Calculated properties

Experiment gives Co2Si (Pnma) a density of 7.28 g/cm³ (273 K). We ran GGA-PBEsol on Co2Si (No. 139) and found that its theoretical density is 7.798 g/cm^3, its nearest-neighbor distance averaged over all atoms is 2.319 angstrom, its lattice constant a is 2.701 angstrom, its unit-cell parameter c is 8.518 angstrom and its ⟨d⟩ from the Co site to its 10 NNs is 2.465 angstrom.
When a two-dimensional crystal of Sb8Se6Te5S (+3% equibiaxial in-plane strain) is calculated with DFT-LDA, the nearest-neighbor distance averaged over all atoms is 2.726 angstrom, the out-of-plane distance between the outermost atoms is 10.84 angstrom, the minimum distance from Te to its nearest neighbors is 2.820 angstrom and the d_max from Te to its first coordination shell is 3.370 angstrom.
We ran GFN1-xTB (tight binding) on PbGe9 (No. 44) (-1.5% uniaxial deformation along [100]) and found that its average volume per atom is 26 Å^3/atom.
When ordered In0.25Al0.75N (No. 156) is calculated with GGA-PBEsol, the m_e* is 0.25 m₀.